Calculated properties

CaS(100) (Fm-3m) on top of BaSnO3(100) (Pm-3m), lattice match 3 was studied in r2SCAN+rVV10 with HSE06 band edges, where its valence offset (film less substrate) equals 0.949 eV and its conduction offset (film less substrate) equals 1.76 eV.
TaON(100) (P21/c) on top of Zr3GeO8(001) (I-42m) was studied in r2SCAN+rVV10 with HSE06 band edges, where its valence offset (film less substrate) equals 1.22 eV and its conduction offset (film less substrate) equals -1.41 eV.